{"formula": "BaSrTi2O6", "sg": "I4mm", "xc": "PBEsol", "remark": "doubtful: the cell and its end members may not have kept one structure", "mixing energy relative to BaTiO₃ and SrTiO₃ in the P4mm structure [meV/atom]": 8.502}